trigonal Dy7As3Se6 [No. 162] | r2SCAN meta-GGA | volumetric mass density: 7.02 g/cm³ | formation energy with respect to competing phases: 8 meV atom⁻¹
orthorhombic SrLa6Al2ThN6 [No. 38] | r2SCAN meta-GGA | volumetric mass density: 6.41 g/cm³ | cohesive energy: 5.43 eV per atom | DOS at E_F: 0.355 per eV per atom
tetragonal NaNb3Bi2 [No. 123] | r2SCAN meta-GGA | volumetric mass density: 8.77 g/cm³ | formation energy with respect to competing phases: -13 meV atom⁻¹ | cohesive energy: 4.33 eV per atom | DOS at E_F: 0.49 per eV per atom
hexagonal Nb3AsS3 [No. 176] | r2SCAN+rVV10 | volumetric mass density: 5.32 g/cm³ | formation energy with respect to competing phases: 73 meV atom⁻¹ | cohesive energy: 5.79 eV per atom | DOS at E_F: 0.31 per eV per atom
CsPd2Sn [Pmmn] | r2SCAN meta-GGA | volumetric mass density: 6.46 g/cm³ | cohesive energy: 3.44 eV per atom | DOS at E_F: 0.434 per eV per atom
tetragonal FeNi11Al4 [No. 139] | r2SCAN meta-GGA | volumetric mass density: 7.57 g/cm³ | formation energy with respect to competing phases: 9 meV atom⁻¹ | cohesive energy: 4.80 eV per atom | DOS at E_F: 0.48 per eV per atom
HfPt5Al [P4/mmm] | r2SCAN meta-GGA | volumetric mass density: 17.41 g/cm³ | formation energy with respect to competing phases: 14 meV atom⁻¹ | cohesive energy: 6.51 eV per atom | DOS at E_F: 0.28 per eV per atom
trigonal MgIn4Te4 [No. 164] | r2SCAN+rVV10 | volumetric mass density: 6.30 g/cm³ | formation energy with respect to competing phases: 45 meV atom⁻¹ | cohesive energy: 2.97 eV per atom | DOS at E_F: 0.38 per eV per atom